rigid-ion Morse (force field) run on AlCr₂ScO₆ in R3, +1.6% uniaxial strain along [0001] finished: E_strain = 2.229 meV per atom, tension-positive uniaxial stress = 4.526 GPa
SevenNet-0 (machine-learned potential) run on Sn₃CdSe₂Te₂ in R3m finished: formation energy = -0.39 eV per atom
HLE16 run on C₅H₅BrClN in Pca2₁, at 1 GPa finished: calculated minimum direct band gap = 2.632 eV
r2SCAN run on LiNiLa₂Ge₄ in Amm2 finished: density of states within about 0.2 eV of the Fermi energy = 0.322 states/eV per atom
r2SCAN run on ordered Mg₂Cd₀.₅Hg₀.₅BeSe₄ in Pm finished: average distance from the Be site to its 4 nearest neighbors = 2.384 Å
LDA run on Co₄Fe₃Si₂ in P3̄m1 (remark: doubtful: it includes the strain energy of another functional's geometry) finished: formation energy = -0.34 eV per atom
PBEsol run on Ni₃Sc₂ in Cmce finished: density of states within about 0.2 eV of the Fermi energy = 0.729 states/eV per atom, isotropic shear modulus μ (Hill approximation) = 38.57 GPa, E_Hill = 105.4 GPa, Voigt-Reuss-Hill Poisson ratio ν_VRH = 0.367, polycrystalline longitudinal elastic wave velocity vl = 5.513 km s⁻¹, shear sound speed (polycrystalline) = 2.529 km s⁻¹
MACE-MPA-0 (machine-learned potential) run on TiAgB in P-3m1 finished: isotropic shear modulus μ (Hill approximation) = 62.40 GPa, E_Hill = 159.8 GPa, c11 = 274.6 GPa, c12 = 74.87 GPa, c13 = 69.06 GPa, c33 = 157.8 GPa
r2SCAN run on Cd2Zn2Se3Te in C2, +1% biaxial strain in the (001) plane finished: average electron effective mass = 0.10 m_0
r2SCAN run on AuNiSr₂ in P6₃/mmc finished: bulk modulus B0 = 28 GPa
WC run on Pd₆FeMn₂ in Fmmm, +4.5% shear strain between [100] and [010] (remark: not the ground state) finished: density of states within about 0.2 eV of the Fermi energy = 0.850 states/eV per atom, degree of spin polarisation around EF = -27.37 %, maximum local spin moment = 3.627 μB
PBEsol run on vacancy-ordered double perovskite Cs2TeCl6 in Fm-3m finished: bulk modulus B0 = 11 GPa